Calculated properties

Calculations on monoclinic Cr₂CaO₄ (C2/m) with r2SCAN+U yield a net magnetic moment of 0.0 μB per atom. With DFT (r2SCAN), we obtain for rhombohedral NbMnS₂ (R3m) a largest atomic moment of 3.75 μB, a magnetisation of 0.68 T, a size of the spin polarisation at Fermi level of 81 % and a lead of parallel spins over the best other order of 4 meV per magnetic atom. With DFT (r2SCAN), we obtain for monoclinic V₆MgO₁₅ (Cm) (remark: the magnetic order is undecided) a largest atomic moment of 0.47 μB, a magnetisation of 0.09 T, a size of the spin polarisation at Fermi level of 95 % and a lead of parallel spins over the best other order of 1 meV per magnetic atom. With DFT (r2SCAN), we obtain for orthorhombic Y2TiO5 (Pnma) a formation energy of -3.7 eV per atom. Calculations on cubic Mn₃GeB (Pm3̄m) with DFT (r2SCAN) yield a largest atomic moment of 3.24 μB, a magnetisation of 1.79 T, a size of the spin polarisation at Fermi level of 7 % and a lead of parallel spins over the best other order of 92.6 meV per magnetic atom. With DFT (r2SCAN), we obtain for the hexagonal CaLiAs (202̄1) surface (P6̄2m) a surface energy of 0.9 J/m². Calculations on CaCd7Al4As4S8 (R3m) with r2SCAN+rVV10 yield a Young's modulus of 48 GPa. Calculations on orthorhombic CdHgO₂ (Pmma) with r2SCAN+rVV10 yield a formation energy of -0.8 eV per atom. With DFT (r2SCAN), we obtain for the orthorhombic CdCu₂SiTe₂Se₂ (001) surface (Fmm2) (remark: may be polar) a surface energy of 0.8 J/m². Calculations on Mg2Zn2SiN4 (Cmcm) with DFT (r2SCAN) yield a calculated band gap of 2.0 eV. Calculations on cubic TlCsGe₂Te₃ (P2₁3) with r2SCANh yield a net magnetic moment of 0.0 μB per atom. With r2SCAN+rVV10, we obtain for monoclinic Fe₂CuGeC₂O₄F₁₂ (C2/m) a bulk modulus of 58 GPa.